Computed values

Ba5Cd2Sb4O2 (space group C2/m) was studied in r2SCAN+rVV10 (remark: has imaginary modes), where its wavenumber of the most imaginary phonon mode equals -18 cm^-1.
AgMnTiS4 (space group Imma) was studied in r2SCAN (remark: has imaginary modes), where its wavenumber of the most imaginary phonon mode equals -30 cm^-1.
Cu2SiO3 (space group Imm2) was studied in r2SCAN (remark: has imaginary modes), where its wavenumber of the most imaginary phonon mode equals -117 cm^-1, its maximum phonon frequency equals 1042 cm^-1 and its highest zone-centre LO frequency equals 1040 cm^-1.
monoclinic silver scandium hafnium sulfide (Ag3Sc3HfS8) (space group No. 12) was studied in r2SCAN (remark: has imaginary modes), where its wavenumber of the most imaginary phonon mode equals -42 cm^-1, its maximum phonon frequency equals 370 cm^-1 and its highest zone-centre LO frequency equals 370 cm^-1.